DFT results

Pb/Rh(110) (single adatom) by GGA-PBEsol → nearest-neighbour distance to Rh at the preferred adsorption site 2.82 Å, height h at the preferred adsorption site, above the top atom of the clean surface 1.59 Å, Bader charge in the ground-state adsorption site 0.40 e, adatom local spin magnetic moment, magnitude, by Hirshfeld analysis at the energetically most favorable site 0.00 μ_B